monoclinic In₄GaB₃Al₂Sb₁₀ [#5]; DFT (r2SCAN); E_mix (ref. In₂Ga₂AlSb₅ and In₂B₂AlSb₅, both C2221) -14.24 meV/atom